Task: estimate the r2SCAN+rVV10 result for OsMo7Se16 [P1].
Answer: magnetic moment 0.00 μB/atom

Q: What does DFT (r2SCAN) give for cubic Yb [Fm-3m, no. 225]?
A: The magnetic moment is 0.00 μB/atom.

Task: estimate the r2SCAN+rVV10 result for tetragonal CuHg2GaS4 [I-4, no. 82].
Answer: magnetic moment 0.00 μB/atom

Q: What does r2SCAN+rVV10 give for orthorhombic Sc3GeSe2 [Immm, no. 71]?
A: The magnetic moment is 0.00 μB/atom.

Task: estimate the DFT (r2SCAN) result for Ba2GeP2 [P21/c].
Answer: magnetic moment 0.00 μB/atom

Task: estimate the hybrid DFT (HSE06) result for rhombohedral Ca2Sn3O8 [R-3m, no. 166].
Answer: magnetic moment 0.00 μB/atom

Q: What does DFT (r2SCAN) give for Fe6GaAl5 [C2/m]?
A: The magnetic moment is 0.00 μB/atom.

Q: What does DFT (r2SCAN) give for rhombohedral AlSiTe [R-3m, no. 166]?
A: The magnetic moment is 0.00 μB/atom.

Q: What does DFT (r2SCAN) give for monoclinic Hf5TiN6 [C2/m, no. 12]?
A: The magnetic moment is 0.00 μB/atom.

Task: estimate the r2SCAN+rVV10 result for rhombohedral Sb2Se2S [R-3m, no. 166].
Answer: magnetic moment 0.00 μB/atom

Q: What does DFT (r2SCAN) give for cubic La4Rh3 [I-43d, no. 220]?
A: The magnetic moment is 0.00 μB/atom.

Task: estimate the r2SCANh result for cubic Ga15SbN16 [Im-3m, no. 229].
Answer: magnetic moment 0.00 μB/atom

Q: What does vdW-DF-cx give for orthorhombic SnS [Pnma, no. 62]?
A: The magnetic moment is 0.00 μB/atom.

Q: What does DFT (r2SCAN) give for FeCo14Ga [Cmmm]?
A: The magnetic moment is 1.82 μB/atom.

Task: estimate the DFT (r2SCAN) result for Ti2AlB6 [P6/mmm].
Answer: magnetic moment 0.00 μB/atom

Q: What does DFT (r2SCAN) give for monoclinic Th2Zr2N3 [C2/m, no. 12]?
A: The magnetic moment is 0.00 μB/atom.

Q: What does r2SCAN+rVV10 give for tetragonal Rb2NaBiSe4 [I-42m, no. 121]?
A: The magnetic moment is 0.00 μB/atom.

Q: What does r2SCAN+U give for monoclinic In3MoO7 [P21, no. 4] (remark: the magnetic order is undecided)?
A: The magnetic moment is 0.09 μB/atom.

Q: What does r2SCAN+rVV10 give for cubic Co2ZnGe [Fm-3m, no. 225]?
A: The magnetic moment is 0.00 μB/atom.

Task: estimate the DFT (r2SCAN) result for cubic Zr26PtP27 [Fm-3m, no. 225].
Answer: magnetic moment 0.00 μB/atom

Q: What does DFT (r2SCAN) give for TbPt2In [P63/mmc] (remark: 4f moments left out)?
A: The magnetic moment is 0.00 μB/atom.

Task: estimate the DFT (r2SCAN) result for tetragonal Hf2MoPd [P4/mmm, no. 123].
Answer: magnetic moment 0.00 μB/atom

Task: estimate the DFT (r2SCAN) result for tetragonal ErNi4P2 [P42/mnm, no. 136] (remark: 4f moments left out).
Answer: magnetic moment 0.00 μB/atom

Q: What does r2SCAN+rVV10 give for Ni2V4O9 [P-3c1]?
A: The magnetic moment is 0.13 μB/atom.